Simulation summary

r2SCAN on HSE06 geometries predicts that a Rh atom occupying a Hf lattice site (Rh_{Hf}) in monoclinic HfO₂ (charge 0, spin 1/2, about C1 symmetry, nucleus: Hf with 7 O at 2.04 to 2.22 Å, 3.17 Å from the atom with the most spin) has a site spin magnetisation (Voronoi-cell integration) of 0.001 electrons.

DFT-LDA predicts that ferroelectric orthorhombic HfO₂ (space group Pca21) with 3.12% of the anion sites occupied by N and 3.12% by F (stress-free Hf₃₂O₆₀N₂F₂ supercell, uniform polarization switching through the Pbcm phase, oxygen passing through the cation planes) (remark: the same calculation in r2SCAN+rVV10 missed its lab check; real films switch at far lower fields) has an intrinsic coercive field for forward switching, from the steepest slope of the energy path of 21.1 MV/cm and an E_c (intrinsic, max. path slope, backward) of 20.9 MV/cm.